DFT results

Compound & Symmetry & Method & Thermal expansion along c at 300 K by a learned potential [10⁻⁶/K] \\
\hline
rhombohedral ordered Mg$_{0.5}$Zn$_{0.5}$TiO$_{3}$ & R3 & a learned potential, quasi-harmonic to first order, on a structure that the potential relaxed and DFT didn't & 11.1 \\
orthorhombic HfTa$_{2}$B$_{4}$ & Immm & a learned potential, quasi-harmonic to first order, on a structure that the potential relaxed and DFT didn't & 4.7 \\
ScAlCO & R-3m & a learned potential, quasi-harmonic to first order, on a structure that the potential relaxed and DFT didn't & 2.1 \\